Calculated properties

Q: What does r²SCAN+rVV10 give for chalcopyrite copper aluminum telluride?
A: The max. principal κL (300 K, BTE, r2SCAN) is 11.14 W/(m·K).

Task: estimate the DFT (r2SCAN) result for AgZn2AlS4 (I-42m).
Answer: max. principal κL (300 K, BTE, r2SCAN) 4.65 W/(m·K) and κL(isotopically pure)/κL(natural) − 1 (r2SCAN, 300 K) 1.82 %

Q: What does r²SCAN+rVV10 give for In4SnS8 (stannum indium sulfide) (R3m)?
A: The max. principal κL (300 K, BTE, r2SCAN) is 3.63 W/(m·K).

Q: What does r²SCAN+rVV10 give for CaCu2S2 (P-3m1)?
A: The max. principal κL (300 K, BTE, r2SCAN) is 1.90 W/(m·K).

Task: estimate the r²SCAN+rVV10 result for 2H-SnS2 (P-3m1).
Answer: max. principal κL (300 K, BTE, r2SCAN) 16.11 W/(m·K)

Task: estimate the DFT (r2SCAN) result for CrN2 (chromium dinitride) (P63/mmc).
Answer: max. principal κL (300 K, BTE, r2SCAN) 203.99 W/(m·K)

Q: What does DFT (r2SCAN) give for MgAs2 (I4122)?
A: The max. principal κL (300 K, BTE, r2SCAN) is 9.18 W/(m·K) and the r2SCAN lattice thermal conductivity for 50 nm grains normalized to the bulk value at 300 K is 45.9 %.

Task: estimate the DFT (r2SCAN) result for YAlO3 (Pnma).
Answer: max. principal κL (300 K, BTE, r2SCAN) 12.24 W/(m·K)

Q: What does DFT (r2SCAN) give for GeSi7 (P-43m)?
A: The max. principal κL (300 K, BTE, r2SCAN) is 68.61 W/(m·K).

Task: estimate the DFT (r2SCAN) result for BeCdGe2P4 (I-4).
Answer: max. principal κL (300 K, BTE, r2SCAN) 21.45 W/(m·K)

Q: What does DFT (r2SCAN) give for Mg2TeSe (P-4m2)?
A: The max. principal κL (300 K, BTE, r2SCAN) is 15.68 W/(m·K) and the κL(isotopically pure)/κL(natural) − 1 (r2SCAN, 300 K) is 6.8 %.

Task: estimate the DFT (r2SCAN) result for Li3LuO3 (R-3).
Answer: max. principal κL (300 K, BTE, r2SCAN) 4.77 W/(m·K)